Q: What does DFT-r2SCAN give for the Sᵢ× defect in Nb₂NiS₆ (space group C2/m) (27-atom host supercell, chemical potentials taken from the elemental phases) (remark: doubtful: it includes the strain energy of another functional's geometry)?
A: The E_f is 1.32 eV.

Task: estimate the r2SCAN+rVV10 result for the Va_{Rh}× defect (8-fold site) in Al₆CoRh₃Ru₂ (space group I4/mmm) (24-atom host supercell, chemical potentials taken from the elemental phases).
Answer: E_f 2.99 eV

Task: estimate the DFT-PBEsol result for the Cᵢ× defect in SiO₂ (silica) (space group P1) (24-atom supercell, O-rich conditions).
Answer: E_f 4.12 eV

Task: estimate the DFT-PBEsol result for the Sr_{Ca}× defect in Na₃Sr₂CaSb₂Bi (space group Amm2) (36-atom host supercell, chemical potentials taken from the elemental phases).
Answer: E_f -0.17 eV

Q: What does GAM give for the Va_{Ni}× defect (next to 2 Mo and 10 Ni) in Ni₈Mo (space group I4/mmm) (27-atom supercell, Mo-rich conditions) (remark: doubtful: it includes the strain energy of another functional's geometry)?
A: The E_f is 2.33 eV.

Task: estimate the r2SCAN+rVV10 result for a neutral Ir vacancy in Ti3Ir (space group Fm-3m) (32-atom cell, Ir-rich).
Answer: E_f 5.52 eV

Task: estimate the AM05 result for the Va_{N}× defect (next to 4 Ta) in NbTa₃C₂N₂ (space group P3m1) (32-atom host supercell, chemical potentials taken from the elemental phases) (remark: doubtful: it includes the strain energy of another functional's geometry).
Answer: E_f 2.72 eV

Task: estimate the MACE-MPA-0 (machine-learned potential) result for the Hf_{Ti}× defect in Ti₂Hf₃Sb₃ (space group P6₃/mcm) (32-atom host supercell, chemical potentials taken from the elemental phases).
Answer: E_f 0.27 eV

Q: What does DFT-r2SCAN give for a neutral Sn vacancy (site 1 of 2) in SnGe2Si2 (space group Imm2) (30-atom cell, from the pure elements)?
A: The E_f is 2.78 eV.

Q: What does DFT-PBEsol give for a neutral Zn vacancy (site 2 of 3) in La2CuZn4Al3 (space group P-4m2) (30-atom cell, from the pure elements)?
A: The E_f is 1.22 eV.

Task: estimate the PET-OMat-S (machine-learned potential) result for the Cd_{Te}× defect (next to 6 Pb) in CdPb₅Se₃Te₃ (space group P1) (24-atom host supercell, chemical potentials taken from the elemental phases).
Answer: E_f 1.77 eV

Q: What does r2SCAN+rVV10 give for a neutral Ga vacancy (11-fold site) in BaNi4Ga6 (space group P-6m2) (33-atom cell, from the pure elements)?
A: The E_f is 2.30 eV.

Q: What does DFT-r2SCAN give for the Va_{Sr}× defect in AlPt₂TiSr (space group I-4m2) (25-atom host supercell, chemical potentials taken from the elemental phases)?
A: The E_f is 3.32 eV.

Task: estimate the DFT-PBEsol result for the Va_{Sn}× defect in SnCaN₂ (space group R-3m) (28-atom host supercell, chemical potentials taken from the elemental phases).
Answer: E_f 7.43 eV

Q: What does DFT-HSE06 give for the Ru_{V}× defect in Ru₃VSi₂ (space group P4/mmm) (24-atom host supercell, chemical potentials taken from the elemental phases) (remark: doubtful: it includes the strain energy of another functional's geometry)?
A: The E_f is 1.37 eV.

Task: estimate the DFT-HSE06 result for a neutral Pd-on-Ni antisite (6-fold site) in PdNi5Se8 (space group I-4m2) (28-atom cell, from the pure elements) (remark: doubtful: it includes the strain energy of another functional's geometry).
Answer: E_f 0.08 eV